Calculated properties

r2SCAN+rVV10 run on Si₂Cl₆ on 2×1-reconstructed Si₀.₅Ge₀.₅(100) with both atoms of each dimer capped by one H, adsorbed without dissociation, 0.82/nm² (remark: one random arrangement of the alloy) finished: shortest adsorbate-surface Si(ads)···H(surf) contact (non-bonded) = 2.67 Å, largest Si-Si bond length change upon adsorption = 0.034 Å, largest Si-Cl bond length change, adsorbed minus free molecule = 0.007 Å
r2SCAN+rVV10 run on SiH4 adsorbed on AlN(10-10), with one F on each top Al and one H on each top N, coverage 1.08 per nm², intact finished: shortest adsorbate-surface Si(ads)···H(surf) contact (non-bonded) = 2.77 Å, largest Si-H bond length change, adsorbed minus free molecule = 0.006 Å
r2SCAN+rVV10 run on SiH₂I₂ on mono-H-terminated Si(100)-(2×1), both dimer atoms carrying one H each, adsorbed without dissociation, 0.85/nm² finished: shortest adsorbate-surface Si(ads)···H(surf) contact (non-bonded) = 2.78 Å, largest I-Si bond length change, adsorbed minus free molecule = 0.010 Å, largest Si-H bond length change, adsorbed minus free molecule = 0.004 Å